{"formula": "CrFe2Al", "sg": "F-43m, #216", "xc": "DFT-PBEsol", "remark": "doubtful; without LO-TO splitting", "highest optical phonon frequency at Γ [1/cm]": 390}
{"formula": "DyCuPb", "sg": "F-43m, #216", "xc": "MACE-MPA-0 (machine-learned potential)", "remark": "without LO-TO splitting", "highest optical phonon frequency at Γ [1/cm]": 147}
{"formula": "MgCuAlTe3", "sg": "Cm", "xc": "DFT-PBEsol", "remark": "without LO-TO splitting", "highest optical phonon frequency at Γ [1/cm]": 323}
{"formula": "C10H10Cl2CdN6O2", "sg": "P-1, #2", "xc": "PET-OMat-S+D3(BJ) (machine-learned potential)", "remark": "without LO-TO splitting", "highest optical phonon frequency at Γ [1/cm]": 3445}
{"formula": "Zr5VC6", "sg": "C2/m, #12", "xc": "SevenNet-0 (machine-learned potential)", "remark": "without LO-TO splitting", "highest optical phonon frequency at Γ [1/cm]": 669}
{"formula": "perfluoropentacene (C22F14)", "sg": "C2/m, #12", "xc": "r2SCAN+D3(BJ)", "remark": "without LO-TO splitting", "highest optical phonon frequency at Γ [1/cm]": 2294}
{"formula": "LuCo", "sg": "Pm-3m, #221", "xc": "DFT-PBEsol", "remark": "without LO-TO splitting", "highest optical phonon frequency at Γ [1/cm]": 168}
{"formula": "Rb2PdH6", "sg": "Fm-3m, #225", "xc": "PBEsol0", "remark": "without LO-TO splitting", "highest optical phonon frequency at Γ [1/cm]": 2020}
{"formula": "CaAu5Ge2", "sg": "Immm", "xc": "DFT-PBEsol", "remark": "without LO-TO splitting", "highest optical phonon frequency at Γ [1/cm]": 231}
{"formula": "Sc2GaAlN4", "sg": "I-4, #82", "xc": "DFT-PBEsol", "remark": "without LO-TO splitting", "highest optical phonon frequency at Γ [1/cm]": 640}
{"formula": "Mg2Si2SbPAs2", "sg": "C2, #5", "xc": "PET-OMAD-S (machine-learned potential)", "remark": "without LO-TO splitting", "highest optical phonon frequency at Γ [1/cm]": 451}
{"formula": "Ga2TeS", "sg": "P4/mmm", "case": "on the lattice of Al2TeS", "xc": "DFT (LDA)", "remark": "without LO-TO splitting", "highest optical phonon frequency at Γ [1/cm]": 205}
{"formula": "Cu2SnSeS2", "sg": "Cc", "xc": "DFT-r2SCAN", "remark": "without LO-TO splitting", "highest optical phonon frequency at Γ [1/cm]": 339}
{"formula": "V3MnIr4", "sg": "Cmmm, #65", "xc": "PET-OMat-S (machine-learned potential)", "remark": "without LO-TO splitting", "highest optical phonon frequency at Γ [1/cm]": 249}
{"formula": "SrNiAgSi", "sg": "R3m, #160", "xc": "SevenNet-l3i5 (machine-learned potential)", "remark": "without LO-TO splitting", "highest optical phonon frequency at Γ [1/cm]": 303}
{"formula": "Co6TiSi4", "sg": "P-6m2, #187", "xc": "PET-OMat-S (machine-learned potential)", "remark": "without LO-TO splitting", "highest optical phonon frequency at Γ [1/cm]": 452}
{"formula": "Cd5Hg2Se7", "sg": "R3m, #160", "xc": "SevenNet-l3i5 (machine-learned potential)", "remark": "without LO-TO splitting", "highest optical phonon frequency at Γ [1/cm]": 180}
{"formula": "RuPt", "sg": "P4/mmm", "xc": "DFT-PBEsol", "remark": "without LO-TO splitting", "highest optical phonon frequency at Γ [1/cm]": 213}
{"formula": "HfFeIr2Co2Ga2", "sg": "P-4m2, #115", "xc": "PET-OMat-S (machine-learned potential)", "remark": "doubtful: it relaxed to a cell whose proportions differ from the given one's by over 8%; without LO-TO splitting", "highest optical phonon frequency at Γ [1/cm]": 239}
{"formula": "LaAg3O4", "sg": "Pm-3n, #223", "xc": "SevenNet-0 (machine-learned potential)", "remark": "without LO-TO splitting", "highest optical phonon frequency at Γ [1/cm]": 407}
{"formula": "Rb2PdNiH6", "sg": "P-3m1", "xc": "DFT-PBEsol", "remark": "without LO-TO splitting", "highest optical phonon frequency at Γ [1/cm]": 1515}
{"formula": "TaRu2RhAl2", "sg": "P4mm, #99", "xc": "PET-OMat-S (machine-learned potential)", "remark": "without LO-TO splitting", "highest optical phonon frequency at Γ [1/cm]": 394}
{"formula": "W3As4", "sg": "I4/mmm, #139", "xc": "PET-OMAD-S (machine-learned potential)", "remark": "without LO-TO splitting", "highest optical phonon frequency at Γ [1/cm]": 257}
{"formula": "LiAgGa2Se4", "sg": "I-4, #82", "xc": "MACE-MPA-0 (machine-learned potential)", "remark": "without LO-TO splitting", "highest optical phonon frequency at Γ [1/cm]": 302}
{"formula": "Cs2InI5", "sg": "P4/mmm, #123", "xc": "DFT (LDA)", "remark": "without LO-TO splitting", "highest optical phonon frequency at Γ [1/cm]": 156}
{"formula": "C22H4F8O2", "sg": "P-1, #2", "case": "2 GPa", "xc": "r2SCAN+D3(BJ)", "remark": "without LO-TO splitting", "highest optical phonon frequency at Γ [1/cm]": 3267}
{"formula": "Al2Zr2TeSe", "sg": "P4mm, #99", "xc": "DFT-PBEsol", "remark": "without LO-TO splitting", "highest optical phonon frequency at Γ [1/cm]": 334}
{"formula": "SnPbAs2", "sg": "R3m, #160", "xc": "DFT (LDA)", "remark": "without LO-TO splitting", "highest optical phonon frequency at Γ [1/cm]": 154}
{"formula": "C10H2F4O2S", "sg": "P-1, #2", "case": "2 GPa", "xc": "HSE06+D3(BJ)", "remark": "without LO-TO splitting", "highest optical phonon frequency at Γ [1/cm]": 3325}
{"formula": "SrScNi2Ga2", "sg": "P-3m1, #164", "xc": "DFT-PBEsol", "remark": "without LO-TO splitting", "highest optical phonon frequency at Γ [1/cm]": 248}
{"formula": "MoIrCuAl5", "sg": "P3m1", "xc": "PET-OMat-S (machine-learned potential)", "remark": "without LO-TO splitting", "highest optical phonon frequency at Γ [1/cm]": 375}
{"formula": "PbTiAs2O8", "sg": "P-3, #147", "xc": "MACE-MPA-0 (machine-learned potential)", "remark": "without LO-TO splitting", "highest optical phonon frequency at Γ [1/cm]": 884}